r2SCAN with spin–orbit coupling gives Tl2MgSiS4 in I-42m a spin splitting ΔE_VB of 0.00 meV, a SOC-induced conduction-band spin splitting of 0.00 meV and a k-linear conduction-band spin-splitting coefficient of 0.08 eV Å.
DFT-r2SCAN gives Ta2VRu in Fm-3m a local magnetic moment on Ta of -0.10 μB, a local magnetic moment on V of 0.91 μB and a local magnetic moment on Ru of 0.09 μB.